isolated Sb atom on a suspended pristine InSe monolayer was studied in RPBE on r2SCAN+rVV10 geometries (remark: the same calculation in r2SCAN+rVV10 missed its lab check), where its depth of the deepest binding site below the free-atom energy (positive if bound) equals -0.09 eV and its transition-state energy for penetration relative to the free atom equals 1.50 eV.
the WSe$_2$ (bottom)/WSSe (top) bilayer with stacking sequence AbA CbC and S-W-Se planes in ascending order (stacking notation starts at the bottom, capitals mark anions, common in-plane lattice imposed on the layers) was studied in HSE06-D3(BJ) on r2SCAN+rVV10 geometries (remark: not checked against measurements; sensitive to the layer spacing, which this method didn't relax), where its total energy referenced to the AbA BaB-stacked structure equals 24.18 meV per unit cell.
a Si dangling bond back-bonded to three N atoms near the interface of Si$_3$N$_4$ on the polar faces of GaN (5.1 Å deep in a-Si$_3$N$_4$ on N-face GaN (000-1), interface 2) was studied in r²SCAN (remark: one site in one model; the glass itself may hold the carrier; the same calculation in HSE06 missed its lab check), where its defect transition level (+1/0) above E$_V$ of GaN equals 0.97 eV.
The reaction [C6H13S]* + MoO2Cl2 → Cl* + [C6H13S]MoO2Cl at a full inhibitor layer of hexanethiol (bound by HexSH → C6H13S* + ½ H2; 5.6 per nm²) on bare TiN(100) surface (surface cell area 1.78 nm²) was studied in rev-vdW-DF2//r2SCAN+rVV10 (remark: not checked against measurements; other bonds change too), where its net reaction energy with reactants and products at infinite separation equals 1.21 eV.